Relaxed structures from a DFT study of CHOH adsorbed on Ru(10-15) precovered with 2.2 tmm per nm²

They can include metastable forms and reference structures, such as a clean host or a free molecule. Learned potentials proposed many of the starting structures, and made any amorphous part.

A slab (C12H18Ru80), relaxed in rev-vdW-DF2 with the first 40 atoms held:
110
Lattice="12.5651 0 0 -1.1695 10.7792 0 0 0 22.5" pbc="T T F"
Ru 6.883 0.747 6
Ru 6.591 3.442 6
Ru 6.299 6.136 6
Ru 6.006 8.831 6
Ru 0.308 0.034 6.134
Ru 0.016 2.728 6.134
Ru -0.276 5.423 6.134
Ru -0.569 8.118 6.134
Ru 4.544 1.856 6.804
Ru 4.252 4.551 6.804
Ru 3.96 7.246 6.804
Ru 3.667 9.941 6.804
Ru 10.535 1.143 6.937
Ru 10.242 3.838 6.937
Ru 9.95 6.533 6.937
Ru 9.657 9.227 6.937
Ru 2.498 0.271 7.607
Ru 2.205 2.966 7.607
Ru 1.913 5.661 7.607
Ru 1.621 8.355 7.607
Ru 8.196 2.252 7.741
Ru 7.903 4.947 7.741
Ru 7.611 7.642 7.741
Ru 7.318 10.337 7.741
Ru 0.159 1.381 8.411
Ru -0.134 4.075 8.411
Ru -0.426 6.77 8.411
Ru -0.718 9.465 8.411
Ru 6.149 0.667 8.544
Ru 5.857 3.362 8.544
Ru 5.564 6.057 8.544
Ru 5.272 8.752 8.544
Ru 10.385 2.49 9.214
Ru 10.092 5.185 9.214
Ru 9.8 7.88 9.214
Ru 9.508 10.574 9.214
Ru 3.81 1.777 9.348
Ru 3.518 4.471 9.348
Ru 3.225 7.166 9.348
Ru 2.933 9.861 9.348
Ru 8.345 0.903 10.016
Ru 8.057 3.598 10.01
Ru 7.765 6.298 10.006
Ru 7.468 8.992 10.009
Ru 1.77 0.183 10.117
Ru 1.479 2.889 10.128
Ru 1.181 5.575 10.123
Ru 0.893 8.279 10.124
Ru 6 2.011 10.773
Ru 5.711 4.715 10.786
Ru 5.423 7.403 10.788
Ru 5.123 10.101 10.774
Ru 11.975 1.32 10.928
Ru 11.386 6.677 10.944
Ru 11.093 9.371 10.918
Ru 11.675 3.991 10.965
Ru 3.934 0.427 11.614
Ru 3.644 3.118 11.634
Ru 3.047 8.519 11.64
Ru 9.626 2.405 11.731
Ru 9.32 5.102 11.722
Ru 3.345 5.818 11.651
Ru 9.048 7.81 11.718
Ru 8.769 10.491 11.713
Ru 1.6 1.527 12.339
Ru 1.314 4.252 12.319
Ru 1.004 6.946 12.318
Ru 0.693 9.597 12.32
Ru 7.57 0.824 12.521
Ru 7.249 3.54 12.454
Ru 6.969 6.219 12.469
Ru 6.675 8.876 12.458
Ru 11.352 8.066 13.109
Ru 10.966 10.704 13.102
Ru 11.948 2.631 13.163
Ru 5.028 4.654 13.217
Ru 11.568 5.372 13.168
Ru 4.737 7.313 13.218
Ru 5.248 1.975 13.257
Ru 4.38 9.98 13.256
H 2.026 1.704 14.477
H 8.992 5.869 14.538
C 8.043 0.919 14.642
C 1.087 2.3 14.604
C 9.978 5.435 14.735
H 8.454 1.914 14.843
H 8.741 0.104 14.87
H 1.31 3.288 15.02
C 6.675 0.728 15.089
C -0.056 1.55 15.106
H 9.951 4.412 15.104
C 11.021 6.331 15.142
C 10.821 7.775 15.135
C 12.538 0.105 15.176
C 11.309 2.319 15.244
C -0.229 5.753 15.202
C 5.837 1.89 15.303
H 9.784 8.098 15.292
C 4.995 10.169 15.291
H 0.619 6.427 15.356
H -0.22 10.447 15.415
H 10.39 1.778 15.476
H 6.363 2.804 15.603
H 5.743 9.412 15.555
H 11.392 3.292 15.728
H -0.103 4.774 15.667
H 11.541 8.333 15.745
H 10.542 10.436 15.743
H 4.913 1.712 15.874
H 4.07 10.092 15.879
